First-principles data

Calculations on the Sc-Sn compound Sc$_{3}$Sn (space group Pmmn, No. 59) with DFT-r2SCAN yield a volume per atom of 22.8 Å^3/atom.